Simulation summary

Lu₃SbF₁₂ [Pm] by r2SCAN with spin-orbit coupling => overall uniaxial spin fraction at the conduction band minimum in r²SCAN 61 %, ΔE_valley (VBM, r2SCAN) 0.000 meV
Ni₂MnO₃ [P-3m1] by r2SCAN+U => maximum on-site magnetic moment 4.19 μ_B, saturation magnetisation μ_0M_s 0.00 T, E(lowest non-FM order) − E(FM) -100 meV per magnetic atom
GaGeAsSe [P-3m1] by r2SCAN+rVV10 => calculated density 5.03 g/cc, signed distance to the hull of all other phases (positive above) 22 meV/atom, cohesive energy 3.57 eV atom⁻¹
Na₂CuAlP₂ [Ibam] by HSE06 => calculated smallest direct band-gap energy E_g,dir 2.16 eV
LaThO₂N [P3m1] by DD-r2SCANH with spin-orbit coupling => E_g^dir − E_g (DD-r2SCANH) 0.05 eV
AgNO₂ [Imm2] by r2SCAN => calculated density 4.76 g/cc, signed distance to the hull of all other phases (positive above) 102 meV/atom, cohesive energy 3.49 eV atom⁻¹; vs experiment: density = 4.453 g/cm³
Sr₂PoTe₄ [Cmmm] by r2SCAN+rVV10 => calculated density 5.24 g/cc, cohesive energy 3.45 eV atom⁻¹
LuMgO(BO₃) [C2/m] by PBE => calculated density 5.78 g/cc, cohesive energy 6.39 eV atom⁻¹